DFT results

formula & method & remark & static k value \\
\hline
amorphous La₀.₅Ta₀.₄₂Zr₀.₀₈O₁.₉₆ & r2SCAN & a learned potential made the glass & 22.1 \\
amorphous Ti₀.₅La₀.₄₄Hf₀.₀₆O₁.₇₈ & r2SCAN & a learned potential made the glass & 23.6 \\
amorphous Ga81In10Zn9 oxide & r2SCAN & a learned potential made the glass & 11.5 \\
amorphous Ge₅S₅₀Sb₂₇Se₁₈ & r2SCAN & a learned potential made the glass & 18.4 \\